{"compound": "ordered Na0.75Li0.25I", "space_group": "Cmmm, No. 65", "system": "neutral Li-site vacancy (VLi), 32-atom supercell, referenced to the pure elements", "method": "HSE06", "remark": "doubtful: it includes the strain energy of another functional's geometry", "formation energy E_f [eV]": 4.02}
{"compound": "Ge4Si11C", "space_group": "Pm, No. 6", "system": "neutral Si-site vacancy (VSi) (site 3 of 11), 32-atom supercell, referenced to the pure elements", "method": "MACE-MPA-0 (machine-learned potential)", "formation energy E_f [eV]": 2.31}
{"compound": "zinc-blende magnesium monosulfide", "system": "neutral Li interstitial (Li(i)), 54-atom cell, Mg-rich growth conditions", "method": "PBEsol", "remark": "doubtful", "formation energy E_f [eV]": 0.52}
{"compound": "K3ZrTa2O9", "space_group": "P-3m1", "system": "neutral K vacancy (site 2 of 2), 45-atom cell, from the pure elements", "method": "PBEsol", "formation energy E_f [eV]": 4.65}
{"compound": "Cd5STe4", "space_group": "I-4m2", "system": "neutral Cd vacancy (site 2 of 3), 30-atom cell, from the pure elements", "method": "GAM", "remark": "doubtful: it includes the strain energy of another functional's geometry", "formation energy E_f [eV]": 1.93}
{"compound": "Fe3In", "space_group": "P63/mmc, No. 194", "system": "neutral In-site vacancy (VIn), 24-atom cell, In-rich growth conditions", "method": "r2SCAN", "formation energy E_f [eV]": 2.53}
{"compound": "Mg2YSi2", "space_group": "P4/mmm, No. 123", "system": "neutral Mg-site vacancy (VMg) (site 2 of 2), 30-atom supercell, referenced to the pure elements", "method": "r2SCAN", "formation energy E_f [eV]": 0.83}
{"compound": "In2GaAl3As6", "space_group": "P3m1, No. 156", "system": "neutral As-site vacancy (VAs) (site 2 of 6), 36-atom supercell, referenced to the pure elements", "method": "PBEsol", "remark": "doubtful", "formation energy E_f [eV]": 2.03}
{"compound": "ordered Ge0.5Si5.5C", "space_group": "Cm, No. 8", "system": "neutral C-site vacancy (VC) (site 1 of 2), 28-atom supercell, referenced to the pure elements", "method": "r2SCAN", "remark": "doubtful: a label or description may not fit the structure that was computed", "formation energy E_f [eV]": 1.07}
{"compound": "AuPS2", "system": "neutral P-site vacancy (VP) in a sheet, 32-atom supercell, referenced to the pure elements", "method": "r2SCAN", "formation energy E_f [eV]": 0.97}
{"compound": "ZrVRh6", "space_group": "P4/mmm, No. 123", "system": "neutral Zr-on-vanadium antisite defect (Zr(V)), 32-atom supercell, referenced to the pure elements", "method": "MACE-MPA-0 (machine-learned potential)", "formation energy E_f [eV]": -1.02}
{"compound": "Mg3GeSi4N8", "space_group": "C2, No. 5", "system": "neutral Mg-on-Si antisite defect (MgSi) (site 2 of 3), 32-atom supercell, referenced to the pure elements", "method": "PBEsol", "formation energy E_f [eV]": 0.57}
{"compound": "ZnTe (zinc telluride)", "space_group": "P-3m1, No. 164", "system": "neutral Zn interstitial (Zn(i)), 36-atom cell, Zn-rich growth conditions", "method": "PBEsol+D3(BJ)", "remark": "doubtful: it includes the strain energy of another functional's geometry", "formation energy E_f [eV]": 1.62}
{"compound": "RuGaF6", "space_group": "R-3", "system": "neutral Cu interstitial, 32-atom cell, from the pure elements", "method": "PBEsol", "formation energy E_f [eV]": 2.16}
{"compound": "Cd5ZnSeTe5", "space_group": "Cm, No. 8", "system": "neutral Se interstitial (Se(i)), 36-atom supercell, referenced to the pure elements", "method": "PBEsol", "formation energy E_f [eV]": 0.48}
{"compound": "Ta2Nb5Pd", "space_group": "I4/mmm", "system": "neutral Ta-on-Pd antisite, 32-atom cell, from the pure elements", "method": "PBEsol", "formation energy E_f [eV]": 0.58}
{"compound": "YNi11Si", "space_group": "C2/m, No. 12", "system": "neutral Ni-site vacancy (VNi) (next to 8 Ni and 2 Si), 26-atom supercell, referenced to the pure elements", "method": "PBEsol", "formation energy E_f [eV]": 1.37}
{"compound": "Mg2Sc6C", "space_group": "Fm-3m, No. 225", "system": "neutral N interstitial (N(i)), 36-atom supercell, referenced to the pure elements", "method": "AM05", "remark": "doubtful: it includes the strain energy of another functional's geometry", "formation energy E_f [eV]": -4.01}
{"compound": "Fe3Al5", "space_group": "P4/mmm, No. 123", "system": "neutral Al-site vacancy (VAl) (site 3 of 3), 32-atom cell, Al-rich growth conditions", "method": "PET-OMat-S (machine-learned potential)", "formation energy E_f [eV]": 2.45}
{"compound": "In2Ga4AlSb7", "space_group": "Imm2", "system": "neutral H interstitial, 28-atom cell, from the pure elements", "method": "HSE06", "remark": "doubtful: it includes the strain energy of another functional's geometry", "formation energy E_f [eV]": 1.71}
{"compound": "NaScBi2O6", "space_group": "R3, No. 146", "system": "neutral O interstitial (O(i)), 30-atom supercell, referenced to the pure elements", "method": "r²SCAN+D3(BJ)", "formation energy E_f [eV]": 0.83}
{"compound": "Ra2FeTaO6", "space_group": "Fm-3m, No. 225", "system": "neutral Ra-site vacancy (VRa), 40-atom supercell, referenced to the pure elements", "method": "MS1", "remark": "not the ground state; doubtful: it includes the strain energy of another functional's geometry", "formation energy E_f [eV]": 8.01}
{"compound": "Nb13W3", "space_group": "Amm2, No. 38", "system": "neutral Nb-site vacancy (VNb) (site 7 of 7), 32-atom cell, Nb-rich growth conditions", "method": "PBEsol", "formation energy E_f [eV]": 3.00}
{"compound": "Fe3Co3Pt2Ni2", "space_group": "P4mm, No. 99", "system": "neutral Fe-site vacancy (VFe) (site 2 of 3), 40-atom supercell, referenced to the pure elements", "method": "r2SCAN", "formation energy E_f [eV]": 2.64}